Simulation summary

crystal, space group, case, theory, remark, result
cubic Au (gold), No. 225, "lanthanum diffusion via vacancies, on Au's site, paired with a vacancy of Au", RPBE on r2SCAN geometries, the same calculation in r2SCAN missed its lab check on differences between solutes, activation energy of diffusion with equilibrium vacancies 0.30 eV; activation energy of diffusion at a fixed vacancy concentration 0.02 eV
TiSi2, Cmcm, "Ir migration by the vacancy mechanism, on Ti's site, paired with a vacancy of Ti, axes a < c < b, rich limits set by the pure elements or spontaneous vacancies, ignoring other compounds", DFT-r2SCAN, this method missed its lab check; diffusion in real samples may be far faster, activation energy of diffusion with equilibrium vacancies (Ti-rich) 6.61 eV; activation energy of diffusion with equilibrium vacancies (Si-rich) 5.20 eV
Pd2Si, P-62m, "Ca migration by the vacancy mechanism, on Pd's site, paired with a vacancy of Pd, rich limits set by the pure elements or spontaneous vacancies, ignoring other compounds", RPBE on r2SCAN geometries, the same calculation in r2SCAN missed its lab check; diffusion in real samples may be far faster, activation energy of diffusion with equilibrium vacancies (Pd-rich) 2.15 eV; activation energy of diffusion with equilibrium vacancies (Si-rich) 1.16 eV
cubic Ni3Si (trinickel silicide), No. 221, "rhodium diffusion via vacancies, on Ni's site, paired with a vacancy of Ni, rich limits set by the pure elements or spontaneous vacancies, ignoring other compounds", optB86b-vdW on r2SCAN geometries, the same calculation in r2SCAN missed its lab check; an upper bound; diffusion in real samples may be far faster, activation energy of diffusion with equilibrium vacancies (Ni-rich) 2.57 eV; activation energy of diffusion with equilibrium vacancies (Si-rich) 1.97 eV
hexagonal NbSi2 (niobium disilicide), No. 180, "magnesium diffusion via vacancies, on Si's site, paired with a vacancy of Si, rich limits set by the pure elements or spontaneous vacancies, ignoring other compounds", optB86b-vdW on r2SCAN geometries, the same calculation in r2SCAN missed its lab check; diffusion in real samples may be far faster, activation energy of diffusion with equilibrium vacancies (Nb-rich) 2.37 eV; activation energy of diffusion with equilibrium vacancies (Si-rich) 3.17 eV
RhSi, Pnma, "Ni migration by the vacancy mechanism, on Si's site, paired with a vacancy of Si, axes b < a < c, rich limits set by the pure elements or spontaneous vacancies, ignoring other compounds", RPBE on r2SCAN geometries, the same calculation in r2SCAN missed its lab check; diffusion in real samples may be far faster, activation energy of diffusion with equilibrium vacancies (Rh-rich) 1.44 eV; activation energy of diffusion with equilibrium vacancies (Si-rich) 3.02 eV
Mo3Al, Pm-3n, "Y migration by the vacancy mechanism, on Mo's site, paired with a vacancy of Mo, rich limits set by the pure elements or spontaneous vacancies, ignoring other compounds", RPBE on r2SCAN geometries, the same calculation in r2SCAN missed its lab check; diffusion in real samples may be far faster, activation energy of diffusion with equilibrium vacancies (Mo-rich) 5.78 eV; activation energy of diffusion with equilibrium vacancies (Al-rich) 5.47 eV
cubic Al1 Sc1, No. 221, "titanium diffusion via vacancies, on Al's site, paired with a vacancy of Al, rich limits set by the pure elements or spontaneous vacancies, ignoring other compounds", optB86b-vdW on r2SCAN geometries, "the same calculation in r2SCAN missed its lab check; the whole cell distorts, so it may depend on the cell's size; an upper bound; diffusion in real samples may be far faster", activation energy of diffusion with equilibrium vacancies (Sc-rich) 3.22 eV; activation energy of diffusion with equilibrium vacancies (Al-rich) 4.17 eV
Ni2Si, Pnma, "Fe migration by the vacancy mechanism, on Ni's site, paired with a vacancy of Ni, axes b < a < c, rich limits set by the pure elements or spontaneous vacancies, ignoring other compounds", DFT-r2SCAN, this method missed its lab check; diffusion in real samples may be far faster, activation energy of diffusion with equilibrium vacancies (Ni-rich) 2.41 eV; activation energy of diffusion with equilibrium vacancies (Si-rich) 1.62 eV
hexagonal Zr (zirconium), No. 194, "germanium diffusion via vacancies, on Zr's site, paired with a vacancy of Zr", DFT-r2SCAN, this method missed its lab check on differences between solutes, activation energy of diffusion with equilibrium vacancies 3.17 eV; activation energy of diffusion at a fixed vacancy concentration 0.87 eV
cubic Mo (molybdenum), No. 229, "calcium diffusion via vacancies, on Mo's site, paired with a vacancy of Mo", DFT-r2SCAN, this method missed its lab check on differences between solutes, activation energy of diffusion with equilibrium vacancies 4.14 eV; activation energy of diffusion at a fixed vacancy concentration 1.03 eV
NbN, P-6m2, "Sn migration by the vacancy mechanism, on Nb's site, paired with a vacancy of Nb, rich limits set by the pure elements or spontaneous vacancies, ignoring other compounds", PBEsol on r2SCAN geometries, the same calculation in r2SCAN missed its lab check; diffusion in real samples may be far faster, activation energy of diffusion with equilibrium vacancies (Nb-rich) 6.58 eV; activation energy of diffusion with equilibrium vacancies (N-rich) 3.92 eV
tetragonal TiAl3 (titanium trialuminide), No. 139, "cadmium diffusion via vacancies, on Al's site, paired with a vacancy of Al, rich limits set by the pure elements or spontaneous vacancies, ignoring other compounds", optB86b-vdW on r2SCAN geometries, the same calculation in r2SCAN missed its lab check; an upper bound; diffusion in real samples may be far faster, activation energy of diffusion with equilibrium vacancies (Ti-rich) 2.52 eV; activation energy of diffusion with equilibrium vacancies (Al-rich) 3.06 eV
orthorhombic IrSi (iridium monosilicide), No. 62, "silver diffusion via vacancies, on Si's site, paired with a vacancy of Si, axes b < a < c, rich limits set by the pure elements or spontaneous vacancies, ignoring other compounds", PBEsol on r2SCAN geometries, the same calculation in r2SCAN missed its lab check; diffusion in real samples may be far faster, activation energy of diffusion with equilibrium vacancies (Ir-rich) 2.84 eV; activation energy of diffusion with equilibrium vacancies (Si-rich) 4.30 eV
hexagonal Hf (hafnium metal), No. 194, "palladium diffusion via vacancies, on Hf's site, paired with a vacancy of Hf", PBEsol on r2SCAN geometries, the same calculation in r2SCAN missed its lab check on differences between solutes, activation energy of diffusion with equilibrium vacancies 3.06 eV; activation energy of diffusion at a fixed vacancy concentration 0.71 eV
trigonal Al3 Ni2, No. 164, "calcium diffusion via vacancies, on Ni's site, paired with a vacancy of Ni, rich limits set by the pure elements or spontaneous vacancies, ignoring other compounds", PBEsol on r2SCAN geometries, the same calculation in r2SCAN missed its lab check; an upper bound; diffusion in real samples may be far faster, activation energy of diffusion with equilibrium vacancies (Ni-rich) 2.90 eV; activation energy of diffusion with equilibrium vacancies (Al-rich) 1.35 eV
cubic Al1 Os1, No. 221, "titanium diffusion via vacancies, on Al's site, paired with a vacancy of Al, rich limits set by the pure elements or spontaneous vacancies, ignoring other compounds", optB86b-vdW on r2SCAN geometries, the same calculation in r2SCAN missed its lab check; diffusion in real samples may be far faster, activation energy of diffusion with equilibrium vacancies (Os-rich) 6.44 eV; activation energy of diffusion with equilibrium vacancies (Al-rich) 7.18 eV
cubic W (wolfram), No. 223, "yttrium diffusion via vacancies, on W's site, paired with a vacancy of W", DFT-r2SCAN, this method missed its lab check on differences between solutes, activation energy of diffusion with equilibrium vacancies 5.94 eV; activation energy of diffusion at a fixed vacancy concentration 2.18 eV
ZrSi2, Cmcm, "Co migration by the vacancy mechanism, on Si's site, paired with a vacancy of Si, axes c < a < b, rich limits set by the pure elements or spontaneous vacancies, ignoring other compounds", DFT-r2SCAN, this method missed its lab check; diffusion in real samples may be far faster, activation energy of diffusion with equilibrium vacancies (Zr-rich) 1.08 eV; activation energy of diffusion with equilibrium vacancies (Si-rich) 1.87 eV
cubic PtAl2 (platinum dialuminide), No. 225, "zinc diffusion via vacancies, on Al's site, paired with a vacancy of Al, rich limits set by the pure elements or spontaneous vacancies, ignoring other compounds", RPBE on r2SCAN geometries, the same calculation in r2SCAN missed its lab check; diffusion in real samples may be far faster, activation energy of diffusion with equilibrium vacancies (Pt-rich) 1.67 eV; activation energy of diffusion with equilibrium vacancies (Al-rich) 2.99 eV
cubic NiAl (nickel monoaluminide), No. 221, "tin diffusion via vacancies, starting from Sn on Ni's site and a vacancy of Ni, whose lowest pair has Sn moved to Al's site, rich limits set by the pure elements or spontaneous vacancies, ignoring other compounds", DFT-r2SCAN, this method missed its lab check; an upper bound; diffusion in real samples may be far faster, activation energy of diffusion with equilibrium vacancies (Ni-rich) 3.02 eV; activation energy of diffusion with equilibrium vacancies (Al-rich) 1.96 eV
RhAl, Pm-3m, "Ir migration by the vacancy mechanism, on Rh's site, paired with a vacancy of Rh, rich limits set by the pure elements or spontaneous vacancies, ignoring other compounds", PBEsol on r2SCAN geometries, the same calculation in r2SCAN missed its lab check; diffusion in real samples may be far faster, activation energy of diffusion with equilibrium vacancies (Rh-rich) 6.11 eV; activation energy of diffusion with equilibrium vacancies (Al-rich) 4.17 eV
MoP, P-6m2, "Pd migration by the vacancy mechanism, on Mo's site, paired with a vacancy of Mo, rich limits set by the pure elements or spontaneous vacancies, ignoring other compounds", PBEsol on r2SCAN geometries, the same calculation in r2SCAN missed its lab check; a structure wasn't relaxed in its final electronic state; an upper bound; diffusion in real samples may be far faster, activation energy of diffusion with equilibrium vacancies (Mo-rich) 6.28 eV; activation energy of diffusion with equilibrium vacancies (P-rich) 4.75 eV
hexagonal Os (osmium), No. 194, "rhenium diffusion via vacancies, on Os's site, paired with a vacancy of Os", optB86b-vdW on r2SCAN geometries, the same calculation in r2SCAN missed its lab check on differences between solutes, activation energy of diffusion with equilibrium vacancies 6.44 eV; activation energy of diffusion at a fixed vacancy concentration 3.13 eV